Calculated properties

formula & symmetry & method & formation energy per atom [eV atom⁻¹] \\
\hline
Ga$_{2}$CO & P$\bar{4}$m2 & DFT-PBEsol & -0.62 \\
BaPtZn & P$\bar{6}$m2 & DFT-PBEsol & -0.60 \\